{"compound": "Ni3Sb2Se2", "space_group": "C2/m", "method": "DFT-r2SCAN", "plasma frequency [eV]": 4.01, "rms Fermi velocity [×10⁵ m/s]": 4.25, "resistivity times mean free path [×10⁻¹⁶ Ω m²]": 14.5, "lowest plasma frequency [eV]": 3.20, "highest plasma frequency [eV]": 4.44, "resistivity times mean free path along best axis [×10⁻¹⁶ Ω m²]": 12.6}
{"compound": "La6AuGa", "space_group": "I4/mmm", "method": "DFT-r2SCAN", "plasma frequency [eV]": 3.06, "rms Fermi velocity [×10⁵ m/s]": 3.36, "resistivity times mean free path [×10⁻¹⁶ Ω m²]": 18.8, "lowest plasma frequency [eV]": 2.75, "highest plasma frequency [eV]": 3.21, "resistivity times mean free path along best axis [×10⁻¹⁶ Ω m²]": 16.7}
{"compound": "Ti4CoN2", "space_group": "Cmcm", "method": "DFT-r2SCAN", "plasma frequency [eV]": 2.71, "rms Fermi velocity [×10⁵ m/s]": 2.83, "resistivity times mean free path [×10⁻¹⁶ Ω m²]": 20.2, "lowest plasma frequency [eV]": 2.00, "highest plasma frequency [eV]": 3.54, "resistivity times mean free path along best axis [×10⁻¹⁶ Ω m²]": 12.5}
{"compound": "Cu2AsS4", "space_group": "I-42m", "method": "DFT-r2SCAN", "plasma frequency [eV]": 2.36, "rms Fermi velocity [×10⁵ m/s]": 2.31, "resistivity times mean free path [×10⁻¹⁶ Ω m²]": 22.2, "lowest plasma frequency [eV]": 2.25, "highest plasma frequency [eV]": 2.42, "resistivity times mean free path along best axis [×10⁻¹⁶ Ω m²]": 20.9}
{"compound": "CrSbTe4", "space_group": "C2/m", "method": "r²SCAN+rVV10", "plasma frequency [eV]": 2.57, "rms Fermi velocity [×10⁵ m/s]": 3.72, "resistivity times mean free path [×10⁻¹⁶ Ω m²]": 31.6, "lowest plasma frequency [eV]": 1.82, "highest plasma frequency [eV]": 3.01, "resistivity times mean free path along best axis [×10⁻¹⁶ Ω m²]": 24.6}
{"compound": "LaMg2Ni2", "space_group": "I4/mmm", "method": "DFT-r2SCAN", "plasma frequency [eV]": 4.38, "rms Fermi velocity [×10⁵ m/s]": 4.96, "resistivity times mean free path [×10⁻¹⁶ Ω m²]": 13.4, "lowest plasma frequency [eV]": 4.31, "highest plasma frequency [eV]": 4.53, "resistivity times mean free path along best axis [×10⁻¹⁶ Ω m²]": 12.4}
{"compound": "Nb2MnIr5", "space_group": "Amm2", "method": "DFT-r2SCAN", "plasma frequency [eV]": 2.79, "rms Fermi velocity [×10⁵ m/s]": 3.44, "resistivity times mean free path [×10⁻¹⁶ Ω m²]": 23.4, "lowest plasma frequency [eV]": 2.08, "highest plasma frequency [eV]": 3.16, "resistivity times mean free path along best axis [×10⁻¹⁶ Ω m²]": 17.5}
{"compound": "LaRu2Ge2", "space_group": "I4/mmm", "method": "DFT-r2SCAN", "plasma frequency [eV]": 3.97, "rms Fermi velocity [×10⁵ m/s]": 5.49, "resistivity times mean free path [×10⁻¹⁶ Ω m²]": 17.8, "lowest plasma frequency [eV]": 3.13, "highest plasma frequency [eV]": 5.27, "resistivity times mean free path along best axis [×10⁻¹⁶ Ω m²]": 10.6}
{"compound": "CaPd4Zn2", "space_group": "Fmmm", "method": "DFT-r2SCAN", "plasma frequency [eV]": 4.77, "rms Fermi velocity [×10⁵ m/s]": 7.33, "resistivity times mean free path [×10⁻¹⁶ Ω m²]": 16.3, "lowest plasma frequency [eV]": 4.04, "highest plasma frequency [eV]": 5.72, "resistivity times mean free path along best axis [×10⁻¹⁶ Ω m²]": 12.4}
{"compound": "NiRhO4", "space_group": "I41md", "method": "r²SCAN+U", "plasma frequency [eV]": 1.75, "rms Fermi velocity [×10⁵ m/s]": 1.55, "resistivity times mean free path [×10⁻¹⁶ Ω m²]": 26.7, "lowest plasma frequency [eV]": 1.49, "highest plasma frequency [eV]": 1.87, "resistivity times mean free path along best axis [×10⁻¹⁶ Ω m²]": 23.8}
{"compound": "TaCuAu", "space_group": "P-6m2", "method": "DFT-r2SCAN", "plasma frequency [eV]": 4.91, "rms Fermi velocity [×10⁵ m/s]": 6.80, "resistivity times mean free path [×10⁻¹⁶ Ω m²]": 15.0, "lowest plasma frequency [eV]": 3.08, "highest plasma frequency [eV]": 7.30, "resistivity times mean free path along best axis [×10⁻¹⁶ Ω m²]": 7.71}
{"compound": "LaSnBi", "space_group": "Cmcm", "method": "r²SCAN+rVV10", "plasma frequency [eV]": 4.65, "rms Fermi velocity [×10⁵ m/s]": 9.16, "resistivity times mean free path [×10⁻¹⁶ Ω m²]": 22.8, "lowest plasma frequency [eV]": 1.86, "highest plasma frequency [eV]": 5.80, "resistivity times mean free path along best axis [×10⁻¹⁶ Ω m²]": 15.8}